Task: estimate the r2SCAN meta-GGA result for CoRh3 [P-6m2].
Answer: colour CIELAB (L*) 89, colour CIELAB (a*) 1, colour CIELAB (b*) 1 and colour CIELAB (C*) 2

Q: What does r2SCAN meta-GGA give for LiTiF5 [C2/c]?
A: The energy above hull is 12 meV/atom, the cohesive energy is 5.06 eV/atom and the density is 2.74 g/cm³.